Simulation summary

Crystal; Space group; Method; Result
gray Se; -; r²SCAN+rVV10; "⟨ħω_LO⟩ 17 meV; static relative permittivity εs entering the polaron model 11.6"
ordered Mg₀.₂₅Zn₀.₇₅Se; P4̄3m; r2SCAN; "⟨ħω_LO⟩ 32 meV; high-frequency dielectric constant ε∞ used in the polaron model 5.78; static relative permittivity εs entering the polaron model 8.8"